DFT results

a-InZnO (In:Zn = 1:2), In atom (neighbours O at 2.16, 2.18, 2.26, 2.29 and 2.59 Å; nearest metal Zn at 2.86 Å; 1.78 Å from the defect) with the most spin in its sphere at an O vacancy with one H 2.4 Å away (charge 0; as H on metal; the missing O was bonded to 2 In and 1 Zn; the metals nearest to the vacant site are In at 1.8 Å, Zn at 1.8 Å, In at 2.4 Å, In at 3.1 Å and Zn at 3.7 Å); HSE06 on r²SCAN geometries (remark: not checked against measurements; a learned potential made the glass; this method's Ga and In couplings were 30 to 70% too small in two measured radicals; the isotropic part lacks core polarization; this form is never the stable one in HSE06); isotropic hyperfine parameter a for In-115: 3049 MHz; ¹¹⁵In hyperfine interaction along the principal axis of weakest coupling: 2963 MHz; ¹¹⁵In HFCC (intermediate-magnitude principal component): 2968 MHz; strongest principal hyperfine coupling to the indium-115 nucleus: 3216 MHz
GaN(0001), with OH on three in four of the top Ga atoms and H2O on the rest, reaction O-H* + Ti(NMe2)4 → O-Ti(NMe2)3* + HNMe2 (first ligand exchange), 1.05 nm² surface cell; rev-vdW-DF2//r²SCAN+rVV10 (remark: not checked against measurements; other bonds change too; the polar slab has an unscreened field); reaction energy from separated reactants to separated products: -2.15 eV; reaction energy to the adsorbed product state, referenced to the separated reactants, before desorption: -1.19 eV
Ni (Fm-3m), free-standing 0.4 nm thick (111) film, 2 atomic layers; r²SCAN on rescaled PBEsol geometries (remark: not checked against measurements); formation energy per atom relative to the parent bulk crystal at 0 K: 0.694 eV atom⁻¹; excess energy per unit nominal surface area at 0 K: 2.12 J m⁻²
bare (10-10) facet of AlN, band of the C-H stretch of CH3 bonded to N (the 6th highest in wavenumber of 6 such; one mode per cell) at the reacting site after the step Hf(NMe2)4 → Hf(NMe2)3* + NMe2*, cell area 0.9 nm²; rev-vdW-DF2 (remark: not checked against measurements; the product may have lower forms); IR intensity per cell with the field normal to the surface: 36 km/mol